* Na on Mo's site in free-standing monolayer 2H-MoS2: hybrid DFT (HSE06) (remark: not checked against measurements) zero-charge formation energy from bcc Na and bcc Mo metals 6.41 eV
* In on W's site in free-standing monolayer 2H-WSe2: r2SCAN+rVV10 (remark: a lower bound, as the guest's own compounds aren't counted; not checked against measurements) formation energy of the neutral defect (W-rich, In from solid In) 3.81 eV, formation energy of the neutral defect (Se-rich, In from solid In) 2.19 eV